Simulation summary

Task: estimate the r²SCAN+U result for triclinic IrCr7Nd8O24 (P-1).
Answer: bulk modulus B 196 GPa

Task: estimate the r2SCAN result for cubic Al12Mg16U (I-43m).
Answer: calculated density 2.74 g/cc, signed distance to the hull of all other phases (positive above) 10 meV atom⁻¹, atomisation energy per atom 2.66 eV/atom and N(E_F) 0.39 per eV per atom

Q: What does r2SCAN give for a dilute Ga solute in Zr2Mo2C3 (C2/m)?
A: The gallium heat of solution is 2.27 eV, the solution energy of Ga at the solubility limit is 2.88 eV and the Ga-induced volume change per dopant atom is 0.5 Å3.

Q: What does r²SCAN+rVV10 give for orthorhombic Mn2WB (Cmcm)?
A: The G-modulus is 171 GPa and the E-modulus is 420 GPa.

Task: estimate the r2SCAN result for tetragonal AlPt4Y2Si3 (P-4m2).
Answer: calculated density 10.22 g/cc, signed distance to the hull of all other phases (positive above) -10 meV atom⁻¹, atomisation energy per atom 6.06 eV/atom and N(E_F) 0.49 per eV per atom

Task: estimate the r2SCAN result for the (310) tetragonal Hf4CaN5 surface (I4/m).
Answer: work function φ 1.73 eV

Task: estimate the r2SCAN result for hexagonal Al9Ni2Na (P6/mmm).
Answer: formation energy -0.30 eV/atom

Q: What does the study of a defect in DD-RSH-CAM (with r²SCAN+rVV10's lattice and size correction) give for S vacancy in DySCl (P21/c) (remark: 4f levels left out)?
A: The DD-RSH-CAM depth of the defect's deepest level from the nearer band edge is 1.58 eV and the anion vacancy donor level below the conduction band minimum (DD-RSH-CAM) is 1.11 eV.

Q: What does r2SCAN give for cubic InNi4Nd (F-43m)?
A: The average volume per atom is 14.8 Å³/atom.

Task: estimate the r2SCAN result for Cd16ReSi15N32 (P1).
Answer: average volume per atom 12.1 Å³/atom

Task: estimate the r²SCAN+rVV10 result for the (310) surface of MnCr2O4 (Fd-3m).
Answer: semilocal ionization energy 4.96 eV and electron affinity (semilocal DFT) 2.80 eV

Q: What does r²SCAN+rVV10 give for tetragonal Ba6Sb3O2 (I4/mmm)?
A: The Wulff shape elongation is 1, the flatness of the equilibrium crystal shape is 1.52, the fraction of the Wulff shape covered by the predominant {hkl} family is 40 %, the weighted surface energy of the Wulff shape is 0.48 J m⁻², the energy of formation for a particle 5 nanometres in size is -1.698 eV/atom and the equilibrium morphology sphericity is 0.88.

Q: What does r²SCAN+rVV10 give for the (10-1) α-strontium metasilicate surface?
A: The specific surface energy is 0.86 J m⁻².

Q: What does r²SCAN+rVV10 give for monoclinic PbK2Te2 (P2_1/c)?
A: The formation energy is -0.89 eV/atom.

Task: estimate the r²SCANh result for TlAg7Cd16Ga8S32 (Cm).
Answer: average volume per atom 23.7 Å³/atom

Q: What does r²SCAN with the RPA's correction give for CrAl3 (I4/mmm)?
A: The average vacancy-set energy with RPA correction is 1.51 eV.

Task: estimate the r2SCAN result for orthorhombic PdNbB (Cmcm).
Answer: calculated density 9.31 g/cc, signed distance to the hull of all other phases (positive above) -1 meV atom⁻¹, atomisation energy per atom 6.21 eV/atom and N(E_F) 0.45 per eV per atom

Q: What does r2SCAN give for triclinic In8Mg7CuF40 (P-1)?
A: The G-modulus is 40 GPa and the E-modulus is 103 GPa.

Q: What does r²SCAN+U give for the (121) perovskite VHoO3 surface?
A: The E_ads(NH3) on a metal or metalloid ion is -1.38 eV.

Task: estimate the r2SCAN result for the (110) cubic RhNiHf4 surface (F-43m) (spin-unpolarized).
Answer: specific surface energy 2.08 J m⁻²

Q: What does r²SCAN+rVV10 give for tetragonal SnMnCu2Te4 (I-42m)?
A: The net magnetization is 0.00 μB per atom.

Task: estimate the r²SCAN+U result for orthorhombic FeDy2AsO7 (Imma).
Answer: average volume per atom 11.4 Å³/atom

Task: estimate the r²SCAN+U result for YMoO3 (Pnma).
Answer: O vacancy formation energy E_vac at the surface 4.99 eV

Task: estimate the r2SCAN result for the (001) orthorhombic ReY3C3 surface (Cmcm).
Answer: specific surface energy 1.22 J m⁻²